magnesium-doped GaP with a dopant concentration of 2×10¹³ cm⁻³ under an applied strain of +0.6% by effective-mass theory with HSE06 parameters and dopant level => binding energy E_b 43.5 meV
silicon containing 3×10¹⁴ phosphorus atoms/cm³ by VASP (PBEsol) => binding energy E_b 36.6 meV, root-mean-square radius √⟨r²⟩ 3.11 nm, freeze-out temperature 52.3 K
GaAs:Ge (N_Ge = 6×10¹⁵ cm⁻³, ε = +0.45%) by VASP (PBEsol) => binding energy E_b 22.3 meV, root-mean-square radius √⟨r²⟩ 4.24 nm, freeze-out temperature 71.0 K
cadmium-doped InP with a dopant concentration of 1×10¹³ cm⁻³ under an applied strain of +0.45% by VASP (r²SCAN) => binding energy E_b 43.9 meV, root-mean-square radius √⟨r²⟩ 2.37 nm, freeze-out temperature 50.5 K